Relaxed structures from a DFT study of one HF molecule in amorphous SiOₓ with x = 1.75 (modelled as Si40O70)

They can include metastable forms, forms that only their symmetry keeps from distorting, and reference structures, such as a clean host or a free molecule. Many lattices were held, and may come from another functional. Learned potentials proposed many of the starting structures, and made any amorphous part.

A cell of the film with one added HF (1 F, 1 H, 70 O and 40 Si atoms), relaxed in r2SCAN+rVV10:
112
Lattice="11.7108 -0.0934 -0.024 -0.0935 11.9076 -0.0671 -0.0239 -0.0672 11.7924" pbc="T T T"
Si 10.564 4.678 -0.014
O 1.134 8.413 -0.019
O 11.222 6.165 0.144
O 2.135 5.921 0.221
Si 7.9 5.999 0.167
O 0.187 1.264 0.412
O 4.132 4.194 0.407
O 9.008 4.835 0.405
Si 8.367 0.317 0.52
Si 5.741 3.993 0.511
O 6.453 5.439 0.598
O 10.528 9.988 0.728
O 6.865 11.479 0.832
Si 6.314 9.948 0.87
O 11.328 3.674 0.968
O 8.271 7.299 1.037
Si 0.327 2.423 1.521
O 4.848 9.898 1.565
O 1.918 2.638 1.74
O 8.94 0.998 1.881
O 5.985 3.231 1.929
Si 7.754 8.479 2.01
Si 10.497 9.832 2.34
O 2.676 8.657 2.577
O 11.242 1.866 2.842
O 0.021 9.006 2.804
O 9.086 9.099 2.755
Si 3.856 9.758 2.822
Si 2.819 3.055 3.036
Si 9.983 0.876 3.128
O 3.155 11.198 3.09
O 10.484 11.263 3.098
O 6.839 7.852 3.186
Si 5.092 3.588 3.257
O 2.103 4.429 3.505
Si 1.343 8.408 3.505
O 5.149 5.198 3.553
O 1.095 6.837 3.836
O 2.651 1.787 4.053
O 4.778 9.313 4.09
Si 3.312 0.357 4.38
O 9.204 1.28 4.497
Si 5.899 8.185 4.471
H 9.378 8.665 4.507
O 5.714 2.9 4.594
Si 1.875 5.611 4.563
O 4.883 0.479 4.755
Si 4.88 6.133 4.868
O 1.629 9.214 4.856
O 3.273 6.231 5.106
F 9.791 8.581 5.354
Si 5.85 1.556 5.508
O 2.352 11.693 5.543
O 6.901 8.782 5.608
Si 8.136 0.945 5.698
O 8.08 11.22 5.735
O 1.098 4.863 5.771
Si 2.003 10.207 6.046
O 5.506 5.403 6.158
Si 7.226 10.087 6.51
O 3.314 9.598 6.794
O 5.781 10.744 6.844
O 5.226 1.763 7.024
O 0.736 10.324 7.03
O 8.583 1.669 7.112
Si 0.932 4.504 7.343
O 7.185 3.88 7.427
Si 6.269 5.199 7.539
O 0.866 7.73 7.483
O 11.111 3.962 7.583
Si 4.471 10.29 7.674
O 1.778 3.224 7.92
O 7.172 6.504 7.864
O 7.983 9.746 7.882
Si 0.363 9.163 8.08
Si 8.216 2.859 8.201
Si 1.491 6.496 8.337
O 10.507 9.072 8.32
O 3.89 11.665 8.299
Si 4.75 1.182 8.47
O 3.116 6.645 8.463
O 9.617 5.807 8.586
Si 10.021 4.233 8.74
O 5.195 5.008 8.737
O 4.965 9.237 8.772
Si 8.36 6.769 8.945
Si 8.998 8.968 8.866
O 3.727 2.179 9.205
Si 2.167 2.547 9.348
O 1.228 9.449 9.406
O 6.016 0.99 9.472
Si 4.145 5.949 9.534
O 1.283 1.25 9.776
O 0.863 6.593 9.829
Si 7.075 2.058 10.109
O 10.628 4.041 10.252
O 4.919 7.149 10.313
Si 4.809 8.758 10.296
O 10.892 11.408 10.336
O 7.821 6.307 10.401
O 8.966 9.633 10.353
O 2.039 3.637 10.552
Si 0.64 0.319 10.942
O 3.4 9.26 10.892
Si 1.816 9.532 10.896
O 6.259 3.151 11.002
O 6.04 9.351 11.149
O 8.082 1.359 11.166
Si 3.025 4.781 11.181
Si 9.761 10.696 11.286
Si 0.898 6.775 11.433
O 1.55 11.051 11.406

A cell of the film with one added HF (1 F, 1 H, 70 O and 40 Si atoms), relaxed in r2SCAN+rVV10:
112
Lattice="11.7108 -0.0934 -0.024 -0.0935 11.9076 -0.0671 -0.0239 -0.0672 11.7924" pbc="T T T"
Si 10.564 4.682 -0.016
O 1.142 8.414 -0.013
O 11.215 6.173 0.138
O 2.126 5.916 0.215
Si 7.889 5.986 0.162
O 0.184 1.284 0.396
O 4.123 4.186 0.411
O 9.005 4.83 0.4
Si 8.367 0.301 0.521
Si 5.732 3.976 0.514
O 6.446 5.421 0.594
O 10.604 10.036 0.718
O 6.861 11.474 0.834
Si 6.297 9.946 0.858
O 11.338 3.689 0.969
O 8.255 7.295 1.013
Si 0.324 2.43 1.52
O 4.823 9.897 1.544
O 1.918 2.633 1.743
O 8.952 0.978 1.877
O 5.978 3.216 1.931
Si 7.744 8.484 1.982
Si 10.491 9.845 2.33
O 2.667 8.655 2.579
O 9.054 9.167 2.651
O 11.239 1.873 2.837
O -0.004 8.995 2.817
Si 3.856 9.751 2.817
Si 2.818 3.046 3.04
Si 9.99 0.871 3.134
O 3.149 11.186 3.097
O 10.51 11.267 3.112
O 6.841 7.844 3.164
Si 5.094 3.575 3.264
O 2.107 4.422 3.508
Si 1.329 8.399 3.492
O 5.153 5.184 3.558
O 1.087 6.827 3.825
O 2.644 1.777 4.058
O 4.788 9.303 4.078
Si 3.311 0.351 4.38
O 9.187 1.28 4.484
Si 5.921 8.179 4.456
O 5.72 2.885 4.597
Si 1.88 5.611 4.556
O 4.879 0.468 4.756
Si 4.886 6.133 4.864
O 1.604 9.189 4.863
O 3.276 6.245 5.088
Si 5.864 1.537 5.506
O 2.35 11.674 5.543
O 6.926 8.776 5.595
Si 8.155 0.933 5.706
O 1.102 4.878 5.772
O 8.101 11.207 5.757
Si 2.021 10.183 6.03
O 5.49 5.405 6.166
Si 7.221 10.082 6.506
F 11.128 0.52 6.722
O 3.308 9.575 6.8
O 5.77 10.731 6.822
H 11.546 11.644 6.804
O 5.232 1.748 7.02
O 0.739 10.322 7.026
O 8.55 1.675 7.118
Si 0.932 4.5 7.338
O 7.181 3.89 7.439
Si 6.264 5.205 7.543
O 0.877 7.737 7.481
O 11.111 3.969 7.58
Si 4.472 10.28 7.667
O 1.79 3.23 7.91
O 7.171 6.513 7.854
O 7.957 9.726 7.891
Si 0.348 9.15 8.086
Si 8.208 2.86 8.207
O 10.477 9.073 8.231
Si 1.494 6.49 8.339
O 3.891 11.653 8.291
Si 4.755 1.172 8.465
O 3.116 6.648 8.471
O 9.616 5.805 8.581
Si 10.021 4.228 8.739
O 5.199 5.019 8.749
O 4.97 9.217 8.752
Si 8.354 6.759 8.947
Si 8.991 8.959 8.865
O 3.732 2.171 9.195
Si 2.172 2.547 9.335
O 1.166 9.466 9.422
O 6.018 0.974 9.469
Si 4.144 5.952 9.546
O 1.29 1.248 9.76
O 0.855 6.613 9.825
Si 7.073 2.045 10.112
O 10.632 4.045 10.25
O 4.908 7.156 10.33
Si 4.8 8.764 10.283
O 10.891 11.428 10.315
O 7.804 6.28 10.39
O 9.016 9.613 10.352
O 2.041 3.635 10.541
O 3.381 9.274 10.848
Si 0.637 0.334 10.932
Si 1.8 9.544 10.9
O 6.243 3.127 11.007
O 6.024 9.38 11.124
O 8.081 1.346 11.167
Si 3.022 4.775 11.182
Si 9.784 10.701 11.285
Si 0.894 6.778 11.432
O 1.545 11.064 11.402

A cell of the film with one added HF (1 F, 1 H, 70 O and 40 Si atoms), relaxed in r2SCAN+rVV10:
112
Lattice="11.7108 -0.0934 -0.024 -0.0935 11.9076 -0.0671 -0.0239 -0.0672 11.7924" pbc="T T T"
Si 10.546 4.685 -0.013
O 1.132 8.415 -0.003
O 2.136 5.928 0.234
Si 7.87 6.007 0.156
O 11.223 6.16 0.157
O 0.174 1.263 0.44
O 4.122 4.184 0.407
O 8.986 4.85 0.384
Si 8.363 0.316 0.504
Si 5.731 3.986 0.51
O 6.431 5.437 0.596
O 10.589 10.035 0.706
Si 6.287 9.965 0.849
O 6.862 11.492 0.842
O 11.277 3.668 0.987
O 8.245 7.31 1.012
Si 0.315 2.439 1.527
O 4.815 9.919 1.537
O 1.901 2.678 1.735
O 8.968 1.028 1.84
O 5.98 3.231 1.931
Si 7.729 8.5 1.976
Si 10.478 9.848 2.317
O 2.659 8.677 2.572
O 9.041 9.181 2.648
O -0.014 9.009 2.808
Si 3.847 9.772 2.811
O 11.251 1.881 2.887
Si 2.821 3.08 3.026
Si 9.963 0.876 3.116
O 3.145 11.21 3.084
O 10.49 11.281 3.087
O 6.831 7.863 3.161
Si 5.094 3.604 3.258
O 2.09 4.436 3.522
O 5.155 5.212 3.55
Si 1.323 8.427 3.491
O 1.085 6.853 3.819
O 2.639 1.794 4.018
O 4.782 9.327 4.07
Si 3.296 0.369 4.372
O 9.157 1.285 4.463
Si 5.911 8.203 4.453
H 0.158 2.198 4.649
O 5.706 2.913 4.597
Si 1.873 5.641 4.56
O 4.865 0.496 4.754
O 1.591 9.23 4.849
Si 4.883 6.156 4.86
O 3.275 6.267 5.08
Si 5.836 1.567 5.51
O 2.331 11.707 5.529
F 0.183 2.135 5.588
O 6.915 8.803 5.591
Si 8.123 0.959 5.696
O 1.09 4.927 5.778
O 8.083 11.236 5.756
Si 1.981 10.223 6.034
O 5.483 5.416 6.158
Si 7.204 10.106 6.507
O 3.295 9.612 6.773
O 5.758 10.761 6.823
O 5.209 1.778 7.022
O 0.724 10.328 7.032
O 8.575 1.694 7.099
Si 0.917 4.505 7.333
O 7.174 3.896 7.422
Si 6.257 5.213 7.534
O 0.858 7.735 7.495
O 11.092 3.997 7.584
Si 4.449 10.305 7.654
O 7.168 6.518 7.842
O 1.768 3.238 7.924
O 7.948 9.749 7.886
Si 0.337 9.167 8.076
Si 8.206 2.875 8.195
O 10.464 9.066 8.236
Si 1.48 6.491 8.344
O 3.871 11.677 8.287
Si 4.732 1.193 8.466
O 3.106 6.652 8.47
O 9.602 5.822 8.615
Si 10.011 4.246 8.748
O 5.195 5.03 8.744
O 4.945 9.242 8.742
Si 8.335 6.778 8.948
Si 8.979 8.973 8.857
O 3.716 2.191 9.209
Si 2.156 2.567 9.35
O 1.141 9.463 9.432
O 6.001 0.992 9.461
Si 4.141 5.967 9.541
O 1.276 1.275 9.799
O 0.86 6.601 9.841
Si 7.064 2.057 10.096
O 10.625 4.042 10.257
O 4.908 7.176 10.314
Si 4.787 8.784 10.272
O 8.995 9.632 10.344
O 10.878 11.45 10.323
O 7.767 6.311 10.389
O 2.03 3.66 10.552
O 3.367 9.277 10.849
Si 1.783 9.542 10.9
Si 0.628 0.338 10.952
O 6.253 3.142 11.005
O 8.078 1.347 11.139
O 6.009 9.41 11.113
Si 3.023 4.793 11.186
Si 9.772 10.708 11.278
Si 0.896 6.778 11.444
O 1.533 11.063 11.411

A cell of the film with one added HF (1 F, 1 H, 70 O and 40 Si atoms), relaxed in r2SCAN+rVV10:
112
Lattice="11.7108 -0.0934 -0.024 -0.0935 11.9076 -0.0671 -0.0239 -0.0672 11.7924" pbc="T T T"
Si 10.576 4.676 0.01
O 1.174 8.39 0.039
Si 7.911 5.971 0.182
O 11.245 6.154 0.184
O 2.161 5.897 0.265
O 4.153 4.16 0.434
Si 8.368 0.272 0.528
O 0.188 1.216 0.469
Si 5.762 3.955 0.536
O 9.027 4.823 0.452
O 6.468 5.405 0.615
O 10.625 10.003 0.716
O 6.852 11.466 0.839
Si 6.284 9.936 0.865
O 11.358 3.651 0.957
O 8.26 7.305 1.002
Si 0.34 2.41 1.532
O 4.81 9.888 1.552
O 1.925 2.608 1.775
O 8.948 0.956 1.888
O 6.001 3.194 1.954
Si 7.746 8.483 1.983
Si 10.507 9.823 2.328
O 2.669 8.642 2.617
O 9.051 9.19 2.645
O -0.004 8.968 2.832
Si 3.858 9.739 2.84
O 11.205 1.916 2.872
Si 9.983 0.841 3.135
Si 2.833 3.04 3.066
O 3.158 11.177 3.125
O 10.553 11.265 3.09
O 6.86 7.833 3.171
Si 5.113 3.564 3.282
O 2.105 4.411 3.523
Si 1.329 8.39 3.53
O 5.179 5.172 3.569
H 10.775 3.437 3.713
O 1.09 6.822 3.875
F 10.53 4.295 4.023
O 2.654 1.772 4.083
O 4.81 9.293 4.086
Si 3.313 0.34 4.41
O 9.214 1.241 4.509
Si 5.939 8.165 4.463
O 5.729 2.874 4.622
Si 1.886 5.597 4.583
O 4.884 0.46 4.784
Si 4.902 6.121 4.873
O 1.587 9.212 4.881
O 3.295 6.24 5.08
Si 5.858 1.531 5.535
O 6.943 8.765 5.603
O 2.345 11.682 5.571
Si 8.148 0.922 5.722
O 1.178 4.843 5.825
O 8.11 11.199 5.782
Si 1.994 10.194 6.067
O 5.494 5.385 6.179
Si 7.224 10.066 6.523
O 3.31 9.578 6.797
O 5.775 10.722 6.826
O 5.235 1.739 7.051
O 8.602 1.659 7.124
O 0.743 10.309 7.072
O 7.184 3.856 7.443
Si 0.963 4.481 7.383
O 0.88 7.712 7.524
O 11.143 3.929 7.61
Si 6.268 5.175 7.553
Si 4.475 10.264 7.669
O 7.175 6.48 7.873
O 7.951 9.71 7.911
O 1.812 3.203 7.96
Si 0.342 9.138 8.102
Si 8.23 2.848 8.214
O 10.466 9.036 8.237
O 3.909 11.633 8.318
Si 1.504 6.476 8.38
Si 4.767 1.151 8.497
O 3.131 6.628 8.496
O 9.636 5.8 8.56
Si 10.037 4.226 8.745
O 4.981 9.192 8.744
O 5.205 4.986 8.761
Si 8.989 8.934 8.876
Si 8.365 6.732 8.954
O 3.748 2.14 9.248
Si 2.192 2.529 9.388
O 6.043 0.958 9.485
O 1.121 9.431 9.472
Si 4.164 5.932 9.563
O 1.295 1.245 9.826
O 0.889 6.585 9.876
Si 7.1 2.027 10.124
O 10.623 4.058 10.268
O 4.942 7.138 10.332
Si 4.81 8.745 10.276
O 10.893 11.422 10.341
O 7.844 6.222 10.399
O 9.017 9.594 10.362
O 2.062 3.624 10.586
O 3.383 9.242 10.831
Si 1.803 9.512 10.921
Si 0.646 0.301 10.975
O 6.28 3.107 11.03
O 6.018 9.379 11.128
O 8.113 1.319 11.169
Si 3.05 4.765 11.216
Si 9.79 10.672 11.297
O 1.56 11.034 11.429
Si 0.926 6.757 11.481

A cell of the film with one added HF (1 F, 1 H, 70 O and 40 Si atoms), relaxed in r2SCAN+rVV10:
112
Lattice="11.7661 0.1182 -0.249 0.117 11.8672 0.2287 -0.248 0.2287 11.9931" pbc="T T T"
O 2.667 5.641 0.105
O 10.859 8.349 0.19
O 5.704 10.998 0.321
O 3.305 0.499 0.582
Si 9.429 7.83 0.761
O 8.192 1.376 0.975
O 4.813 8.211 1.02
O 4.721 4.24 1.09
O 0.221 5.351 1.059
Si 4.817 11.799 1.429
O 8.717 9.002 1.605
O 9.725 6.502 1.653
O 5.695 1.068 1.8
Si 11.131 5.8 2.137
Si 7.267 0.829 2.206
O 5.999 6.314 2.2
Si 5.551 4.776 2.355
Si 5.329 7.766 2.507
O 6.867 3.875 2.552
O 4.433 10.823 2.652
O 7.657 11.123 2.7
O 10.909 4.363 2.869
Si 7.918 9.541 2.906
O 6.511 8.755 3.046
O 2.035 7.201 3.466
O 11.456 8.784 3.49
O 7.574 1.626 3.577
O 4.598 4.65 3.657
Si 0.439 7.187 3.82
O 10.377 1.905 3.903
Si 7.431 3.206 3.913
Si 3.474 7.754 4.015
Si 10.368 3.52 4.143
O 8.893 9.291 4.185
Si 3.995 10.692 4.19
O 8.808 3.9 4.331
O 3.171 9.32 4.347
Si 10.457 9.561 4.538
O 10.705 11.155 4.46
O 3.028 11.9 4.648
F 7.013 6.31 4.772
Si 10.809 0.72 4.926
O 6.454 3.482 5.166
Si 4.956 4.112 5.154
O 5.295 10.591 5.165
O 0.606 0.936 5.38
O 3.999 2.826 5.392
O 0.229 6.754 5.396
O 3.883 7.027 5.408
H 7.573 6.317 5.547
Si 2.092 0.478 5.762
O 10.816 9.011 6.034
Si 11.181 4.098 6.233
O 10.04 0.755 6.378
O 0.959 4.443 6.505
Si 4.37 5.927 6.496
Si 0.234 7.814 6.634
O 1.695 8.515 6.571
Si 3.263 2.208 6.716
Si 5.514 10.097 6.693
O 10.13 5.226 6.762
O 6.587 8.879 6.768
O 2.046 11.09 6.995
O 7.982 6.585 7.146
O 11.113 2.889 7.327
O 4.113 9.534 7.321
Si 2.496 9.615 7.436
Si 2.197 4.113 7.498
O 3.148 5.436 7.455
O 5.421 6.619 7.517
O 6.07 11.38 7.501
Si 6.737 7.531 7.658
O 4.335 1.58 7.775
Si 10.175 1.639 7.763
Si 9.023 5.547 7.889
O 6.909 1.897 8.025
O 0.011 7.178 8.093
Si 5.698 0.833 8.175
O 8.262 4.2 8.389
Si 8.222 2.586 8.695
O 1.964 9.384 8.932
O 10.951 0.858 8.964
O 1.624 3.895 8.988
O 9.717 6.329 9.127
O 7.047 7.916 9.176
Si 11.152 7.089 9.335
O 5.575 0.331 9.704
O 2.338 1.684 10.25
O 8.131 2.366 10.324
O 10.925 10.391 10.268
Si 2.18 3.276 10.359
O 0.329 5.984 10.465
Si 2.434 9.427 10.466
O 3.762 8.545 10.558
Si 11.057 11.964 10.629
O 3.617 3.975 10.682
Si 6.986 8.471 10.695
O 7.194 10.091 10.661
Si 11.363 8.919 10.781
O 2.798 10.95 10.838
Si 6.55 11.511 11.129
Si 2.134 0.442 11.264
O 9.675 0.515 11.308
O 4.861 6.305 11.283
Si 8.177 1.137 11.42
O 1.206 8.86 11.362
O 0.531 0.284 11.499
O 1.11 3.709 11.513
O 8.202 7.746 11.501
Si 4.912 7.922 11.503
Si 3.849 5.154 11.77
Si 0.921 5.309 11.805

A cell of the film with one added HF (1 F, 1 H, 70 O and 40 Si atoms), relaxed in r2SCAN+rVV10:
112
Lattice="11.7661 0.1182 -0.249 0.117 11.8672 0.2287 -0.248 0.2287 11.9931" pbc="T T T"
O 2.644 5.683 0.066
O 10.849 8.342 0.196
O 5.72 10.976 0.341
O 3.315 0.48 0.594
Si 9.419 7.816 0.754
O 8.189 1.393 0.984
O 0.196 5.386 1.008
O 4.856 8.182 1.043
O 4.643 4.291 1.116
Si 4.824 11.78 1.437
O 8.696 8.989 1.595
O 9.719 6.499 1.67
O 5.692 1.059 1.809
Si 11.144 5.807 2.114
Si 7.265 0.838 2.212
Si 5.492 4.758 2.386
O 5.988 6.294 2.355
O 6.809 3.845 2.512
Si 5.333 7.774 2.544
O 4.439 10.801 2.66
O 7.662 11.13 2.702
O 10.999 4.364 2.855
Si 7.924 9.549 2.902
O 6.531 8.743 3.093
O 2.048 7.207 3.472
O 11.493 8.802 3.474
O 7.57 1.643 3.584
O 4.552 4.571 3.691
Si 0.449 7.19 3.798
O 10.369 1.918 3.912
Si 7.449 3.236 3.866
Si 3.477 7.774 4.032
Si 10.391 3.541 4.115
O 8.833 3.962 4.182
O 8.926 9.314 4.165
Si 3.997 10.701 4.2
O 3.164 9.334 4.379
O 10.749 11.177 4.436
Si 10.488 9.591 4.491
O 3.032 11.917 4.638
Si 10.83 0.738 4.927
O 6.535 3.602 5.149
Si 4.985 4.087 5.188
O 5.295 10.609 5.173
O 0.624 0.974 5.37
O 0.21 6.759 5.373
O 3.908 7.013 5.397
O 4.143 2.736 5.472
Si 2.097 0.476 5.761
O 10.831 9.038 6.011
Si 11.171 4.09 6.228
O 10.065 0.718 6.38
O 0.958 4.421 6.491
Si 4.373 5.919 6.506
Si 0.242 7.8 6.621
O 1.702 8.488 6.572
O 6.566 8.855 6.729
Si 5.517 10.086 6.694
Si 3.292 2.175 6.75
O 10.136 5.216 6.768
O 2.007 11.064 6.958
O 7.979 6.575 7.158
O 11.105 2.866 7.304
H 9.8 9.299 7.261
O 4.105 9.54 7.313
O 3.135 5.428 7.44
Si 2.492 9.608 7.43
Si 2.198 4.095 7.484
O 5.421 6.614 7.512
O 6.068 11.359 7.519
Si 6.757 7.519 7.639
Si 10.175 1.617 7.764
O 4.302 1.526 7.855
Si 9.002 5.541 7.872
O 6.891 1.883 8.016
O -0.043 7.205 8.076
F 9.278 9.302 8.062
Si 5.696 0.804 8.203
O 8.259 4.174 8.365
Si 8.211 2.568 8.683
O 1.97 9.378 8.929
O 10.958 0.862 8.978
O 1.63 3.868 8.973
O 9.705 6.287 9.135
O 6.979 7.923 9.171
Si 11.105 7.099 9.325
O 5.602 0.307 9.732
O 2.349 1.691 10.274
O 8.122 2.348 10.314
O 10.944 10.407 10.307
Si 2.179 3.281 10.361
O 0.33 5.998 10.412
Si 2.424 9.421 10.47
O 3.76 8.556 10.59
Si 11.064 11.978 10.65
O 3.608 3.995 10.687
Si 6.996 8.466 10.684
O 7.232 10.08 10.691
Si 11.347 8.917 10.781
O 2.774 10.949 10.839
Si 6.577 11.491 11.156
Si 2.135 0.444 11.278
O 9.687 0.538 11.333
O 4.87 6.311 11.296
Si 8.181 1.14 11.431
O 1.196 8.84 11.356
O 0.533 0.312 11.524
O 1.101 3.732 11.497
O 8.2 7.717 11.493
Si 4.929 7.929 11.508
Si 3.823 5.186 11.764
Si 0.905 5.336 11.761

A cell of the film with one added HF (1 F, 1 H, 70 O and 40 Si atoms), relaxed in r2SCAN+rVV10:
112
Lattice="11.7661 0.1182 -0.249 0.117 11.8672 0.2287 -0.248 0.2287 11.9931" pbc="T T T"
O 10.869 8.306 0.163
O 5.74 10.894 0.355
O 3.341 0.414 0.597
Si 9.448 7.769 0.751
H 1.755 9.062 0.946
O 8.237 1.345 0.989
O 0.275 5.354 1.026
O 4.904 8.103 1.025
O 4.611 4.282 1.143
Si 4.849 11.716 1.446
O 9.769 6.442 1.64
O 8.731 8.932 1.606
F 2.079 9.568 1.683
O 5.73 1.008 1.777
Si 11.192 5.762 2.118
Si 7.296 0.788 2.206
Si 5.482 4.711 2.411
O 5.992 6.243 2.406
O 6.797 3.79 2.5
Si 5.349 7.735 2.548
O 4.503 10.764 2.696
O 7.697 11.082 2.697
O 11.051 4.311 2.845
Si 7.955 9.499 2.911
O 6.554 8.701 3.086
O 2.068 7.169 3.488
O 11.484 8.745 3.476
O 7.584 1.598 3.578
O 4.558 4.494 3.721
Si 7.471 3.195 3.845
Si 0.468 7.154 3.808
O 10.392 1.866 3.9
Si 3.494 7.745 4.035
Si 10.417 3.488 4.094
O 8.862 3.924 4.119
O 8.937 9.265 4.183
Si 4.01 10.671 4.216
O 3.208 9.294 4.435
O 10.758 11.124 4.449
Si 10.502 9.531 4.528
O 3.024 11.884 4.62
Si 10.834 0.686 4.926
O 6.588 3.577 5.146
Si 5.03 4.034 5.215
O 5.298 10.619 5.214
O 0.623 0.933 5.402
O 0.234 6.698 5.375
O 3.947 6.956 5.384
O 4.219 2.671 5.526
Si 2.103 0.427 5.754
O 10.871 8.986 6.024
Si 11.173 4.045 6.219
O 10.048 0.696 6.37
O 0.96 4.37 6.51
Si 4.389 5.876 6.512
Si 0.252 7.752 6.617
O 1.735 8.408 6.579
O 10.122 5.168 6.74
O 6.58 8.823 6.727
Si 5.528 10.058 6.716
Si 3.308 2.113 6.761
O 2.028 11.001 6.937
O 7.955 6.518 7.132
O 11.095 2.837 7.314
O 4.126 9.492 7.342
O 3.147 5.371 7.433
Si 2.509 9.547 7.416
Si 2.21 4.038 7.486
O 5.402 6.597 7.547
Si 6.753 7.479 7.628
O 6.094 11.305 7.571
Si 10.169 1.582 7.756
Si 8.99 5.493 7.844
O 4.283 1.445 7.888
O 6.873 1.854 8.042
O 0.003 7.118 8.07
Si 5.694 0.759 8.236
O 8.26 4.133 8.37
Si 8.21 2.526 8.689
O 1.974 9.326 8.921
O 10.96 0.818 8.961
O 1.671 3.813 8.989
O 9.692 6.272 9.092
O 7.069 7.918 9.141
Si 11.124 7.018 9.295
O 5.61 0.274 9.769
O 10.93 10.342 10.23
O 2.358 1.619 10.29
O 8.145 2.298 10.321
Si 2.216 3.211 10.373
O 0.296 5.912 10.419
Si 2.459 9.37 10.444
O 3.764 8.466 10.585
Si 11.074 11.912 10.618
O 3.653 3.911 10.704
Si 7.023 8.424 10.67
Si 11.339 8.862 10.732
O 7.253 10.04 10.687
O 2.823 10.884 10.831
Si 6.592 11.443 11.178
Si 2.158 0.364 11.289
O 9.703 0.46 11.312
O 4.922 6.238 11.275
O 1.202 8.813 11.348
Si 8.206 1.087 11.436
O 1.144 3.675 11.513
O 8.222 7.679 11.49
Si 4.959 7.858 11.49
Si 3.852 5.134 11.748
O 0.668 12.067 11.72
Si 0.935 5.278 11.753
O 2.426 5.889 11.971

A cell of the film with one added HF (1 F, 1 H, 70 O and 40 Si atoms), relaxed in r2SCAN+rVV10:
112
Lattice="11.7661 0.1182 -0.249 0.117 11.8672 0.2287 -0.248 0.2287 11.9931" pbc="T T T"
O 10.843 8.406 0.13
O 5.728 11.013 0.314
O 3.312 0.509 0.565
Si 9.427 7.869 0.712
O 8.202 1.433 0.946
O 0.215 5.445 0.959
O 4.893 8.198 0.991
O 4.644 4.347 1.106
Si 4.829 11.821 1.406
O 9.739 6.553 1.614
O 8.698 9.036 1.556
O 5.7 1.103 1.77
Si 11.158 5.841 2.068
Si 7.275 0.878 2.174
Si 5.51 4.799 2.366
O 5.972 6.338 2.393
O 6.832 3.903 2.495
Si 5.332 7.836 2.515
O 4.453 10.841 2.633
O 7.672 11.174 2.668
O 10.935 4.391 2.761
Si 7.938 9.591 2.872
O 6.535 8.797 3.057
H 2.904 4.32 3.445
O 2.048 7.313 3.405
O 11.465 8.822 3.423
O 7.569 1.685 3.548
F 1.955 4.232 3.458
O 4.54 4.546 3.66
Si 7.476 3.276 3.843
Si 0.453 7.226 3.756
O 10.39 1.948 3.853
Si 3.469 7.852 3.989
Si 10.419 3.571 4.054
O 8.923 9.345 4.139
O 8.857 3.979 4.189
Si 4.01 10.772 4.175
O 2.924 0.129 4.353
O 3.187 9.404 4.386
O 10.738 11.205 4.396
Si 10.49 9.61 4.48
Si 10.821 0.765 4.879
O 6.56 3.664 5.12
Si 5.013 4.122 5.191
O 5.306 10.7 5.154
O 0.251 6.793 5.332
O 3.905 7.034 5.326
O 0.613 0.993 5.355
O 4.181 2.772 5.476
Si 2.1 0.525 5.711
O 10.867 9.071 5.974
Si 11.184 4.139 6.173
O 10.036 0.779 6.324
O 0.957 4.492 6.499
Si 4.374 5.979 6.466
O 1.736 8.51 6.543
Si 0.257 7.846 6.576
Si 3.282 2.216 6.726
O 10.123 5.252 6.696
O 6.603 8.927 6.683
Si 5.536 10.15 6.664
O 2.063 11.1 6.896
O 7.973 6.619 7.1
O 11.101 2.916 7.256
O 4.14 9.567 7.282
O 3.158 5.468 7.412
Si 2.522 9.642 7.382
Si 2.204 4.144 7.461
O 5.414 6.7 7.465
O 6.083 11.411 7.511
Si 6.766 7.578 7.58
Si 10.165 1.671 7.707
O 4.278 1.552 7.838
Si 9.004 5.584 7.809
O 6.868 1.953 7.994
O 0.003 7.219 8.031
Si 5.686 0.86 8.185
O 8.258 4.228 8.328
Si 8.207 2.621 8.644
O 10.945 0.906 8.919
O 1.994 9.443 8.884
O 1.669 3.907 8.959
O 9.712 6.347 9.06
O 7.049 8.007 9.1
Si 11.137 7.116 9.267
O 5.599 0.367 9.715
O 2.355 1.709 10.243
O 10.914 10.431 10.203
O 8.133 2.39 10.276
Si 2.204 3.301 10.343
O 0.334 6.008 10.37
Si 2.437 9.453 10.426
O 3.749 8.55 10.549
Si 7.003 8.512 10.631
O 7.226 10.128 10.646
Si 11.059 12 10.578
O 3.643 3.995 10.68
Si 11.345 8.955 10.714
O 2.821 10.966 10.823
Si 6.579 11.539 11.128
Si 2.145 0.457 11.242
O 9.693 0.561 11.278
O 4.904 6.324 11.256
O 1.19 8.894 11.296
O 0.539 0.298 11.449
Si 8.194 1.18 11.392
O 1.127 3.759 11.477
O 8.198 7.768 11.454
Si 4.941 7.946 11.452
Si 3.842 5.213 11.729
Si 0.921 5.365 11.725
O 2.417 5.949 11.994
